r²SCAN+rVV10 run on orthorhombic ScInS3 (scandium indium sulfide) (Cmc21) finished: magnetic moment per atom = 0.00 μB per atom
r²SCAN+U run on Sc7InCr8Te8O48 (P-1) finished: magnetic moment per atom = 0.00 μB per atom
r²SCAN run on tetragonal ErRuAsO (P4/nmm) (remark: 4f moments left out) finished: magnetic moment per atom = 0.00 μB per atom
HSE06 run on tetragonal CuAlSnSe4 (copper aluminum tin selenide) (I-4) finished: magnetic moment per atom = 0.00 μB per atom
r²SCAN run on tetragonal SrAu3Ge (strontium gold germanide) (P4/nmm) finished: magnetic moment per atom = 0.00 μB per atom
r²SCAN+D4 run on ZrGe16Si15S48 (P1) finished: magnetic moment per atom = 0.00 μB per atom
r²SCAN run on rhombohedral KScSe2 (potassium scandium selenide) (R-3m) finished: magnetic moment per atom = 0.00 μB per atom
r²SCAN run on cubic MgCo7Pd24 intermetallic (Pm-3m) finished: magnetic moment per atom = 0.70 μB per atom
r²SCAN run on orthorhombic PtSnTe (platinum tin telluride) (Pca21) finished: magnetic moment per atom = 0.00 μB per atom
r²SCAN+rVV10 run on Mg3HgTe4 (P-43m) finished: magnetic moment per atom = 0.00 μB per atom
r²SCAN+rVV10 run on hexagonal Sc5As4Te (P63/mmc) finished: magnetic moment per atom = 0.00 μB per atom
r²SCAN run on triclinic Cu2GaAlSeS3 (P1) finished: magnetic moment per atom = 0.00 μB per atom